First-principles data

MVS run on monoclinic K₂PbSSe (P2₁/m) finished: mh* (harmonic average over directions) = 0.903 m_0
EV93 run on monoclinic Hf₃Zr₂S₄Se₆ (Cm) finished: mh* (harmonic average over directions) = 0.325 m_0
TASK run on tetragonal Ca₄GeTe₄S (I4) finished: mh* (harmonic average over directions) = 0.743 m_0
PBEsol run on orthorhombic Cd₂Mg₅ZnTe₈ (Amm2) finished: mh* (harmonic average over directions) = 0.308 m_0, ΔE_mix vs. Pmm2 CdZn₃Te₄ and Pmm2 CdMg₃Te₄ = 5.266 meV per atom
r2SCAN run on tetragonal Cs₂CdGeTe₄ (I4̄2m) finished: mh* (harmonic average over directions) = 0.575 m_0
PBEsol run on BaSr3Ca4Sn4 (Pm) (remark: doubtful: the gap is so narrow that the bands may be inverted) finished: mh* (harmonic average over directions) = 0.334 m_0
PBEsol run on monoclinic SrScAgTe₃ (P2₁/m) (remark: doubtful: the gap is so narrow that the bands may be inverted) finished: mh* (harmonic average over directions) = 0.258 m_0
PBEsol run on Al2YBiO6 (Cm) finished: mh* (harmonic average over directions) = 1.465 m_0